{"compound": "Ca2PdGe2", "space_group": "C2/m", "method": "DFT-r2SCAN", "states at the Fermi level [per eV per atom]": 0.35}
{"compound": "YNiCu2Ga4", "space_group": "R-3m", "method": "DFT-r2SCAN", "states at the Fermi level [per eV per atom]": 0.37}
{"compound": "Hf8MnPd3", "space_group": "P4/mmm", "method": "DFT-r2SCAN", "states at the Fermi level [per eV per atom]": 0.69}
{"compound": "Pd6Pt3Ga", "space_group": "P2_1/m", "method": "DFT-r2SCAN", "states at the Fermi level [per eV per atom]": 1.10}